First-principles data

rutile titanium dioxide (P4$_2$/mnm, #136), gallium-on-titanium substitution adjacent to the oxygen vacancy, charge +2, spin 1/2, about C1 symmetry, nucleus: O with 1 Ga at 2.02 Å and 2 Ti at 2.14 to 2.18 Å, with the most spin; DFT-HSE06; site-projected net spin of p character (PAW sphere): 0.719 electrons
reaction Hf(N(CH3)2)(Cp)* → Hf(Cp)* + N(CH3)2* on Hf/N-terminated HfN(100); r2SCAN+rVV10//rev-vdW-DF2 (remark: the same calculation in rev-vdW-DF2 missed its lab check); reaction barrier measured from the adsorbed reactant: 1.72 eV